PET-MAD-S 1.6 (machine-learned potential) predicts that ZrAlN2 [P-3m1] has a ΔHf of -1.34 eV/atom.
DFT (r2SCAN) gives a neutral Vac_N center (site 2 of 2) in delta3-molybdenum mononitride (32 atoms per supercell) an average nearest-neighbor outward relaxation at the defect site of 0.010 angstrom and a largest displacement of a host atom of 0.066 angstrom.
DFT-PBEsol predicts that Cd3ZnTe4 [P-43m] has a ΔHf of -0.30 eV/atom.
HSE06@PBE gives Cd6SSe2Te3 [Cm] a theoretical bandgap energy of 0.97 eV.
DFT (r2SCAN) gives an As_S center (site 1 of 6) in HgZnS2 [P3m1] (1 out of 18) an a-axis length of 3.968 angstrom, a unit-cell edge length c of 20.01 angstrom, an avg. dopant–NN distance (4 neighbors) of 2.492 angstrom and a ΔV_atom/V_atom of 0.563 %.
PET-OMat-S (machine-learned potential) predicts that Ni2AuSn [Cmcm] (remark: without LO-TO splitting) has a highest-frequency Γ mode without LO–TO splitting of 222 cm-1.
DFT-PBE predicts that the (010) surface plane of Ge2SiN4 [P2_1/m] (4.5 Å thick film) (remark: doubtful: it includes the strain energy of another functional's geometry) has a surface energy per unit area of 2.23 J m⁻².
DFT-PBE predicts that a Pb_Ga center in alpha-gallium (+2.4% equibiaxial strain parallel to (100), Pb doping level 3.12%) has an a-axis length of 4.628 angstrom, a cell length b of 7.944 angstrom, a unit-cell edge length c of 4.685 angstrom, an avg. dopant–NN distance (7 neighbors) of 2.996 angstrom and a ΔV_atom/V_atom of 2.718 %.